r2SCAN gives tetragonal MgHf3N4 (I4/mmm) a G of 189 GPa and a Young's modulus of elasticity of 455 GPa.